First-principles data

At the rev-vdW-DF2//r²SCAN+rVV10 level, BCl3 on partially silylated alpha-cristobalite SiO2(101) with 2.4 OSiMe3 and 2.4 OH per nm² (coverage 0.61 per nm², intact) (remark: not checked against measurements; distant slab atoms move, so it may depend on the cell's size; one of several forms of this termination; at best metastable, as a reacted form is lower in r2SCAN+rVV10) shows a binding energy to the surface (negative if bound) of -0.40 eV. At the HSE06 on r²SCAN geometries level, an In atom (bonded to 5 O; 3.15 Å from the defect) at an O vacancy holding two H (charge +2; as one H on metal and a hydroxyl; the missing O was bonded to 3 In and 1 Ga; nearest metals In at 2.1 Å, Ga at 2.1 Å, In at 2.4 Å, In at 2.6 Å and In at 3.3 Å) in amorphous In-Ga oxide (In:Ga = 2:1) (remark: such values missed their lab check, which had only other elements; a learned potential made the glass) shows a C_Q(¹¹⁵In) of 245 MHz. At the transition-state theory on r²SCAN+rVV10 level, the ligand transfer F* + SiBr4 → Br* + SiFBr3, which hands Br to a top La atom (originally bonded to 9 F) on LaF3(0001) (1.33 nm² cell) (remark: this method missed its lab check on barriers) shows a log10 of the rate per empty site in s⁻¹ for gas-phase reactant at 1 Torr crossing the barrier at 150 °C of 3.8, a log10 of the rate per empty site in s⁻¹ for gas-phase reactant at 1 Torr crossing the barrier at 250 °C of 3.2, a log10 of the rate per empty site in s⁻¹ for gas-phase reactant at 1 Torr crossing the barrier at 350 °C of 2.9, a log10 of the first-order rate constant in s⁻¹ for reaction of the adsorbed reactant at 150 °C of 8.6, a log10 of the first-order rate constant in s⁻¹ for reaction of the adsorbed reactant at 250 °C of 9.3 and a log10 of the first-order rate constant in s⁻¹ for reaction of the adsorbed reactant at 350 °C of 9.8. At the DD-PBE0 on HSE06 geometries level, a Si atom occupying a Hf lattice site (SiHf) in HfZrO4 (Pc) (polar orthorhombic phase, Hf and Zr in alternate (001) planes, charge +1, spin 1/2, about C1 symmetry, nucleus: O with 2 Hf at 2.08 to 2.16 Å, 1 Zr at 2.21 Å and 1 O at 2.31 Å, 2.31 Å from the atom with the most spin) shows an isotropic ¹⁷O hyperfine constant A_iso of -46.1 MHz, an axial component of the ¹⁷O hyperfine tensor, (A∥ − A_iso)/2 of -44.9 MHz, an oxygen-17 quadrupole coupling constant (QCC) of -3.12 MHz and a spin density integrated over the atom's Voronoi cell of 0.271 electrons. At the a collision-limit estimate on ωB97M(2)//PBE0-D3(BJ) level, the gas-phase reaction Co(acac)3 → Co(acac)2 + acac (acac: acetylacetonato) (remark: not checked against measurements; the functionals disagree widely) shows a common logarithm of an upper bound on the high-pressure-limit rate constant in s⁻¹ at 200 °C of -4.9, a common logarithm of an upper bound on the high-pressure-limit rate constant in s⁻¹ at 300 °C of 0.1 and a common logarithm of an upper bound on the high-pressure-limit rate constant in s⁻¹ at 400 °C of 3.5. At the harmonic transition-state theory on r²SCAN+rVV10//rev-vdW-DF2 level, the reaction cyclo[CH(SiI)CHCHCHCH]* → (Cp)* + SiI* on Si-terminated IrSi(011) (axes b < a < c) (remark: the same calculation in rev-vdW-DF2 missed its lab check on barriers; no saddle, as the path falls straight to the products; further bonds break past the saddle) shows a log10 of the forward rate coefficient in s⁻¹ at 200 °C of 7.8, a log10 of the forward rate coefficient in s⁻¹ at 300 °C of 9.1 and a log10 of the forward rate coefficient in s⁻¹ at 400 °C of 9.8. According to CCSD(T)//PBE0-D3(BJ), the gas-phase reaction AlMe2(SiH3) → AlMe(SiH3) + Me (remark: not checked against measurements) has a bond dissociation enthalpy (BDE) at 298 K of 335.9 kJ mol⁻¹. According to rev-vdW-DF2, N(ads) as an atomic adsorbate on Si-terminated TaSi2(10-12) (remark: the surface itself rearranges) has a minimum adsorbate–surface N–Si distance of 1.75 angstrom and a minimum adsorbate–surface N–Ta distance of 2.00 angstrom.